α-cristobalite SiO2(101) slab bearing 4.9 single silanols (≡Si-OH) per square nanometer of surface, band of the skeletal bend at CH bonded to two C and Hf (mixed with the skeletal bend at C bonded to three C and Hf; Hf-C stretch of CH bonded to two C and Hf; the 3rd highest in wavenumber of 3 such; one mode per cell) at the reacting site after the step O-H* + Hf(MeCp)2Me(OMe) → O-Hf(MeCp)Me(OMe)* + MeCpH, A_cell = 1.6 nm²
functional: PBEsol
remark: such values missed their lab check in r2SCAN+rVV10; the product may have lower forms
harmonic wavenumber: 347 cm-1

clean Ru(0001), band of the antisymmetric Ru-C stretch of CH2 bonded to three Ru (mixed with the twist of CH2 bonded to three Ru; the higher in wavenumber of 2 such; one mode per cell) at the reacting site after the step Me* → CH2* + H* (earlier: Me is adsorbed alone), A_cell = 1.0 nm²
functional: PBEsol
remark: such values missed their lab check in r2SCAN+rVV10; the product may have lower forms
harmonic wavenumber: 379 cm-1